(001)-oriented rocksalt LiF surface, d_slab = 13.7 Å | HSE06+D3(BJ) | EA 0.86 eV; vs measured: LiF (Fm-3m): electron affinity 1 eV (nanostructure, 15 nm nanocrystalline film on Si(001), not epitaxial, (e)
(10-10)-oriented Mn3Ir surface [P63/mmc], d_slab = 8.8 Å | DFT (PBE) (remark: doubtful) | theoretical Eg 0.00 eV; vs measured: bulk Mn3Ir (L12 (AuCu3 type), Pm-3m): band gap 0 eV (metallic, no gap)